Computed values

r2SCAN meta-GGA run on N_O defect in a-In-Ga-Zn-O with a cation ratio of In:Ga:Zn = 2:2:1, charge +1, as N bonded to an O, with O bonded to Ga at 1.98 Å, In at 2.30 Å, and N bonded to Ga at 1.92 Å, Ga at 1.96 Å, In at 2.45 Å (remark: a learned potential made the glass) finished: O–N distance = 1.514 Å, highest local vibrational mode frequency of the defect (harmonic, frozen host) = 775 cm-1, net Bader charge of that oxygen atom = -0.87 e, net Bader charge of that nitrogen atom = -0.91 e